Calculated properties

aqueous cleavage of the Ge-N bond of Ge(OH)3-NHGeH3 (a cluster model of germanium oxynitride) by HCl, 3 further explicit waters, etchant at 1 mol/L, its parts already together, associative path by r²SCAN-D4/SMD//B3LYP-D4 (remark: this method missed its lab check) -> activation free energy at 25 °C (largest rise from the reactants or any earlier minimum) 38.7 kJ mol⁻¹, log10 of the Eyring rate constant per bond (s⁻¹) at 25 °C and 1 M preassociated etchant 6.0
amorphous-phase In<sub>2</sub>O<sub>3</sub>, In atom (bonded to 5 O at 2.05 to 2.28 Å), defect-free, quenched sample 2 by r²SCAN (remark: such values missed their lab check, which had only other elements; a learned potential made the glass) -> C_Q(¹¹⁵In) -145 MHz, electric-field-gradient (EFG) asymmetry η 0.65